r2SCAN+rVV10 run on LiInThBr6 in P-31c finished: hole eff. mass (ab plane) = 0.94 m_0, hole mass parallel to the c-axis = 0.60 m_0
r2SCAN meta-GGA run on NiRuZnAl intermetallic in F4̄3m finished: R at λ = 450 nm = 50 %, R at λ = 550 nm = 52 %, R at λ = 633 nm = 52 %, R at λ = 650 nm = 52 %
r2SCAN meta-GGA run on Ti2GaN in R-3m finished: volume per atom = 13 Å³/atom
r2SCAN+U+rVV10 run on RbNiCoCl6 in P312 finished: ΔEf = -1.1 eV per atom
r2SCAN+rVV10 run on C3H5Cl3MnN2 in C2/c finished: second-order elastic constant C44 = 6.3 GPa, second-order elastic constant C55 = 7.5 GPa, second-order elastic constant C66 = 5.9 GPa, second-order elastic constant C15 = -1.7 GPa, second-order elastic constant C25 = 1.6 GPa, second-order elastic constant C35 = 5.5 GPa
r2SCAN+rVV10 run on Co₂VTe₃ (cobalt vanadium telluride) in P2₁/m finished: average Bader volume per Co atom = 12.8 Å3, average Bader volume per V atom = 11.0 Å3, average Bader volume per Te atom = 32.9 Å3
HSE06 hybrid DFT run on Cs₂FeVS₄ (cesium iron vanadium sulfide) in Fddd finished: computed band gap = 2.0 eV
r2SCAN meta-GGA run on Cm₅Ru₂O₁₂ in C2/m, 99Ru Mössbauer effect finished: isomeric shift of ruthenium referred to Ru metal = -0.16 mm/s, electric quadrupole interaction parameter eQV_zz for ruthenium = -0.19 mm/s, zz component of the Ru electric-field-gradient tensor in its principal axis system = -2.50 ×10²¹ V/m², (Vxx − Vyy)/Vzz at the Ru site = 0.83